## rhombohedral NaSH [R3m]
r2SCAN results
volume: 17 Å³ per atom

## tetragonal CoCl2 [I-42d]
r2SCAN+U fit to orders results
magnon bandwidth by the fit to orders: 16 meV
Curie-Weiss temperature by the fit to orders: -88 K
magnon speed by the fit to orders: 6.2 km/s
mean-field Néel temperature by the fit to orders: 89 K
observed: CoCl2 (CdCl2 type, R-3m): Curie-Weiss temperature 38.1 K (magnetic susceptibility)

## hexagonal RbCdSb [P63/mmc]
DD-RSH-CAM with spin-orbit coupling results
computed band gap: 0.8 eV

## cubic MnThN3 [Pm-3m]
r2SCAN results
volume: 11 Å³ per atom

## monoclinic Lu2I2BrCl3 [C2]
the learned potential PET-MAD, at its own relaxed structure and not DFT's results
volume in a learned potential, at its own relaxed structure: 46.77 Å³ per atom
formation energy in a learned potential, at its own relaxed structures: -2.142 eV per atom
energy above rivals in a learned potential, at its own relaxed structures: 15 meV per atom

## tetragonal Hf2Ti2Ag3 [I4/mmm]
r2SCAN results
density: 9.92 g/cm³
energy above competing phases: 29 meV/atom
cohesive energy: 4.44 eV/atom
states at Fermi level: 0.38 per eV per atom

## LaAlTeO6 [P-31c]
r2SCAN+rVV10 results
net moment: 0.0 μB per atom

## monoclinic Ag2CuFeO4 [P2/m]
r2SCAN+U results
volume: 12 Å³ per atom

## monoclinic ordered Bi2Te0.5Se2.5 [Pm]
HSE06 results
computed band gap: 0.6 eV

## Tm(OH)3 [Pc]
HSE06 results
remark: 4f levels left out
computed band gap: 6.5 eV

## tetragonal Li2ZnCr2O8 [P-4]
PBE results
density: 2.72 g/cm³
energy above competing phases: 32 meV/atom
cohesive energy: 4.74 eV/atom

## orthorhombic K2Se3 [Pnma]
HSE06 results
computed band gap: 1.8 eV

## hexagonal ordered GeSe0.5S0.5 [P63mc]
r2SCAN+rVV10 results
volume: 22 Å³ per atom

## monoclinic (NS2)(AsF6) [C2/m]
r2SCAN+D4 results
volume: 16 Å³ per atom

## LaBC5 [C2]
r2SCAN results
bulk modulus: 169 GPa

## cristobalite-type BPO4 [I-4]
the Bethe-Salpeter equation (on r2SCAN's bands) results
binding energy of the lowest singlet exciton by the Bethe-Salpeter equation: 1.383 eV
height of the first bright exciton above the lowest singlet: 668 meV
separation of the lowest singlet from the first that isn't dark: 561 meV
height of the lowest singlet exciton above the lowest triplet: 455.3 meV